h-BN [P63/mmc], Be on B's site next to a vacancy of N, at the measured lattice, charge -1, spin 1/2, about C2v symmetry, nucleus: N with 3 B at 1.43 to 1.47 Å, 1.47 Å from the atom with the most spin, mean of 2 alike by PBEsol on HSE06 geometries -> ¹⁴N isotropic hyperfine coupling constant -2.90 MHz, nitrogen-14 anisotropic hyperfine parameter (A∥ − a)/2 0.30 MHz, ¹⁴N quadrupole coupling constant e²qQ/h 0.39 MHz, net spin within the atom's Voronoi cell 0.009 electrons
five-coordinate site of GaF3(01-12), reaction Ga* + 3 F* + Htfac(g) → Ga vacancy + GaF2(tfac)(g) + HF(g) (tfac = trifluoroacetylacetonate) at a top Ga atom (originally bonded to 5 F), 2.01 nm² cell by HSE06-D3(BJ)//r2SCAN+rVV10 (remark: r2SCAN+rVV10 missed its lab check on which materials etch) -> energy of the overall reaction per atom removed 3.32 eV
CH2OH adsorbate on NiAl(100), Al-terminated by rev-vdW-DF2 (remark: this method missed its lab check) -> formation energy E_f with respect to gaseous CH4, H2O and H2 0.03 eV
ZnEt2 adsorbed on bare tetragonal SrTiO3(001), TiO2-ended, coverage 0.83 per nm², reacted: split into ZnC2H5 (on O) and C2H5 (on Ti), 1 Zn-C bond opened by ωB97M-V//r2SCAN+rVV10 (remark: not checked against measurements; the real surface's reconstruction is left out; other products may be lower) -> E_ads for reactive adsorption from the gas phase (negative if exothermic) -1.88 eV